First-principles data

Within HSE06, Si on Hf's site next to Ta on Hf's site in HfZrO4 in Pc (polar orthorhombic phase, Hf and Zr in alternate (001) planes, charge 0, spin 1/2, about C1 symmetry, nucleus: Ta with 7 O at 1.95 to 2.39 Å, part of the defect and with the most spin) (remark: transition-metal guests' couplings missed their lab check; this charge is never the stable one; much of the isotropic part may be the PAW potential's error; the PAW potential made test molecules' isotropic parts too large; the orbital term is left out, and may be large; the isotropic part lacks core polarization; in a test radical the isotropic part was over 25% off the all-electron value) is found to have an isotropic ¹⁸¹Ta hyperfine coupling a of -472 MHz.
Within HSE06, a substitutional tantalum impurity at the hafnium site in Hf1 O2 in #29 (charge 0, spin 1/2, about C1 symmetry, nucleus: Ta with 7 O at 2.02 to 2.25 Å, part of the defect and with the most spin) (remark: transition-metal guests' couplings missed their lab check; much of the isotropic part may be the PAW potential's error; the PAW potential made test molecules' isotropic parts too large; the electron may be partly the host's own; the orbital term is left out, and may be large; the isotropic part lacks core polarization; in a test radical the isotropic part was over 25% off the all-electron value) is found to have an isotropic ¹⁸¹Ta hyperfine coupling a of -477 MHz.